## a 5-atom Cu cluster on bare GaAs(110), lowest form found, unreacted with the surface
r2SCAN+rVV10 results
remark: this method missed its lab check; may include a change of the surface itself; an atom lies within the surface
energy released per atom when isolated adatoms aggregate into the cluster (positive if exothermic): 0.71 eV
E_f/atom, referenced to the bulk metal: 0.96 eV
E_b/n relative to isolated gas-phase atoms (positive = bound): 3.18 eV
energy required to break up into separate 3- and 2-atom clusters on the surface: 0.92 eV

## aqueous [CoF2(H2O)4] complex, octahedral quartet, three unpaired electrons
ωB97M-V/SMD//B3LYP-D4 with 12 explicit outer waters results
total IAO charge on the outer water molecules: -0.02 e